YSO in Cm by PBEsol -> V/N 17.9 Å³/atom
WCu2Al8 in C2/m, monoclinic by PET-MAD-S 1.6 (machine-learned potential) -> bulk modulus 111 GPa
calcite-type FeBO3 in R-3c, +2% uniaxial strain along [0001], other dimensions held by PBEsol -> hole effective mass mh* harmonically averaged over directions 0.858 m₀, largest atomic spin magnetic moment 3.831 μ_B, strain energy per atom 2.229 meV per atom, uniaxial normal stress (compression negative) 4.378 GPa; vs experiment: unstrained FeBO3 (R-3c): ordered moment 4.7 μB (for Fe, 77 K)
MgCdZn4Te6 in P3m1 by r2SCAN -> computed band gap 1.47 eV